Calculated properties

Q: What does r2SCAN+rVV10 with dielectric-dependent hybrid r2SCAN band edges give for InAs(110) [F4̄3m] on a CdSe(110) [F4̄3m] substrate, lattice match 2 (remark: this method missed its lab check)?
A: The valence-band offset (InAs minus CdSe) is 1.10 eV and the conduction-band offset (InAs minus CdSe) is -0.37 eV.

Q: What does r2SCAN with HSE06 band edges give for ZnO(101̄0) contacted by TiAl₂ (remark: this method failed its lab check)?
A: The n-type Schottky barrier height is -0.38 eV and the p-type Schottky barrier height is 2.88 eV.

Q: What does r²SCAN give for Sn_Ge or Sn_Si at the Si₀.₅Ge₀.₅/Si(111) interface (impurity sheet density 1.95×10¹⁴ cm⁻²) (remark: the alloy is an ordered stand-in)?
A: The ΔE_seg (bulk Si → interface) is -0.04 eV, the energy to transfer the dopant from the Si₀.₅Ge₀.₅ interior to the interface is -0.04 eV, the energy to move the dopant from the silicon interior to the Si₀.₅Ge₀.₅ interior is 0.01 eV and the shift in band alignment of Si₀.₅Ge₀.₅ with respect to silicon is 0.00 eV.

Q: What does r2SCAN+rVV10 give for Si(110) [Fd3̄m] on a CuCl(110) [F4̄3m] substrate (remark: this method missed its lab check)?
A: The valence-band offset (Si minus CuCl) is -0.02 eV and the conduction-band offset (Si minus CuCl) is -0.16 eV.

Task: estimate the r2SCAN with hybrid band edges result for Nb₀.₈Ta₀.₂O₂.₅ on GaN (remark: a learned potential made the glass).
Answer: valence-band offset (GaN minus Nb₀.₈Ta₀.₂O₂.₅) 1.173 eV

Q: What does r2SCAN+rVV10 give for Pnma Ca2GeO4(100) on Pnma SrGd2O4(001)?
A: The W_sep is 0.95 J/m², the shortest nearest-neighbor distance across the interface is 2.34 Å and the interface dipole barrier is -1.43 eV.

Q: What does r²SCAN give for crystalline Zr₃AlC₄/Al₂O₃, with 4.5 O/nm² at the interface (remark: a learned potential made the glass; this method failed its lab check)?
A: The effective work function is 3.633 eV.

Q: What does r2SCAN+rVV10 with HSE06 band edges give for Cu₂HgSiTe₄(103) [I4̄2m] covered by HfSiS(001) [P4/nmm] (remark: this method failed a lab check: a barrier's change between two metals on one substrate)?
A: The n-type Schottky barrier height is 0.46 eV and the p-type Schottky barrier height is 0.24 eV.

Q: What does r²SCAN give for Te substituting for Si at the type-B NiSi₂(111)/Si(111) interface (impurity sheet density 1.95×10¹⁴ cm⁻²) (remark: an idealized interface; this method failed its lab check)?
A: The energy for Si-site substitution in the NiSi₂ interior with respect to the main interfacial site is 2.01 eV.

Task: estimate the r2SCAN+rVV10 result for TmAu(110) [Pm3̄m] on a ZrO₂(001) [P4₂/nmc] substrate.
Answer: shortest nearest-neighbor distance across the interface 2.14 Å and interface dipole barrier -0.39 eV

Task: estimate the r2SCAN+rVV10 with HSE06 band edges result for monolayer MgPSe₃ stacked on monolayer InSe (remark: this method failed a lab check: barrier for holes).
Answer: valence-band offset (InSe minus MgPSe₃) 0.143 eV

Task: estimate the r2SCAN with HSE06 band edges result for crystalline Ta3Pt on amorphous Al2O3 with 4.5 O/nm² between them (remark: a learned potential made the glass; doubtful).
Answer: p-type Schottky barrier height 4.177 eV

Q: What does r2SCAN+rVV10 with HSE06 band edges give for 1L-PdS₂ on a 1T-TaS₂ electrode (remark: this method failed a lab check: a barrier's change between two contacts, against spectra)?
A: The n-type Schottky barrier height is 1.158 eV and the p-type Schottky barrier height is 1.079 eV.

Q: What does r²SCAN give for H as an interstitial at the interface of C49-TiSi2(010) on Si(001) (1.69×10¹⁴ per cm²) (remark: another sort of site lies lower; an idealized interface; this method failed its lab check)?
A: The electron Schottky barrier height shift, doped minus undoped is 0.02 eV.

Q: What does r²SCAN give for S in place of N at the interface of Pt(311) on GaN(10-10) (2.02×10¹⁴ per cm²) (remark: the reference site may not be converged; a lone dopant may differ; an idealized interface; this method failed its lab check on Si and Ge)?
A: The energy to transfer the dopant from the GaN interior to the interface is -2.64 eV.

Task: estimate the r2SCAN+rVV10 with HSE06 band edges result for ScAlN₂(010) [Pmc2₁] [wurtzite (10-10)] on a SnO₂(100) [P4₂/mnm] substrate.
Answer: valence-band offset (ScAlN₂ minus SnO₂) 1.55 eV and conduction-band offset (ScAlN₂ minus SnO₂) 2.91 eV

Q: What does r2SCAN+rVV10 give for TiTc(110) [Pm3̄m] on a La₂Zr₂O₇(110) [Fd3̄m] substrate (remark: this method failed a lab check: work of separation)?
A: The W_sep is 1.32 J/m².

Task: estimate the r2SCAN with HSE06 band edges result for ZnO(0001) contacted by VSi₂ (remark: this method failed its lab check).
Answer: n-type Schottky barrier height -0.72 eV and p-type Schottky barrier height 3.22 eV

Task: estimate the r2SCAN+rVV10 result for NiSi₂(110) [Fm3̄m] on a Lu₂WO₆(001) [P2/c] substrate (remark: this method failed a lab check: work of separation).
Answer: W_sep 1.51 J/m²

Task: estimate the r2SCAN+rVV10 result for Pnma YScO3(110) on P3121 GeO2(10-10).
Answer: shortest nearest-neighbor distance across the interface 1.73 Å

Task: estimate the r2SCAN with HSE06 band edges result for AlN(101̄0) contacted by Nb₅Si₃ (remark: this method failed its lab check).
Answer: n-type Schottky barrier height 2.54 eV and p-type Schottky barrier height 3.06 eV

Q: What does r2SCAN+rVV10 give for In(101) [I4/mmm] on a SnS₂(0001) [P3̄m1] substrate (remark: this method failed a lab check: work of separation)?
A: The W_sep is 0.53 J/m².

Task: estimate the r2SCAN+rVV10 result for Fm-3m LaH2(111) on R-3m KErS2(0001).
Answer: shortest nearest-neighbor distance across the interface 2.83 Å and interface dipole barrier 1.45 eV

Task: estimate the r2SCAN+rVV10 result for K₃OI(100) [Pm3̄m] on a Rb₂HgO₂(110) [I4/mmm] substrate.
Answer: W_sep 0.46 J/m², shortest nearest-neighbor distance across the interface 2.84 Å and interface dipole barrier 0.12 eV